Crystal & Space group & Case & lab value & Functional & Remark & Result \\
\hline
cubic Ca2Sn & Fm-3m & +1% uniaxial strain along [001] & unstrained Ca2Sn (Pnma): band gap = 0.9 eV (298 K) & HSE06 & - & theoretical min. direct gap 1.189 eV \\
BaCaMg & Imma, #74 & - & - & MS-PBEl & doubtful: it includes the strain energy of another functional's geometry & ΔH_f 0.0 eV per atom \\
Zn2Pb2BiAsSb2 & P1 & - & - & r²SCAN & - & mean atomic volume 32 A^3/atom \\
ordered Li3Sb0.75As0.25 & Pm-3m, #221 & - & - & GGA-PBEsol & doubtful & relative permittivity ε_r (electronic contribution, averaged over directions) 9.790; directionally averaged long-wavelength refractive index 3.129 \\
Ag2CuGaF6 & C2/m, #12 & - & - & r²SCAN & doubtful & directional harmonic mean hole mass ⟨1/m_h*⟩⁻¹ 3.733 mₑ \\
MgAg2SiS4 & I-4, #82 & - & - & HISS & - & effective mass of electrons 0.26 mₑ \\
Sc2Ga3N5 & Imm2 & - & - & GGA-PBEsol & - & lattice constant a 3.274 Å; lattice parameter b 16.65 Å; c 4.567 Å; density 4.922 g/cc; mean nearest-neighbor separation 1.979 Å \\
ZrTi2Pd3Zn6 & Imm2, #44 & - & - & GGA-PBEsol & - & DOS within ~0.4 eV of E_F 0.466 states/eV per atom \\